Simulation summary

removal of one oxygen atom from an isolated ReO2F2 molecule to leave ReOF2 by CCSD(T)//ωB97X-D3(BJ) (remark: not checked against measurements; some of this molecule's thresholds have a large triples correction) → bond dissociation energy at 0 K 5.65 eV